r²SCAN gives Zr<sub>2</sub>V<sub>2</sub>GeSi (No. 99) a mean Bader basin volume (Zr) of 15.5 Å³, a mean Bader basin volume (V) of 12.4 Å³, a mean Bader basin volume (Ge) of 22.2 Å³ and a mean Bader basin volume (Si) of 21.7 Å³.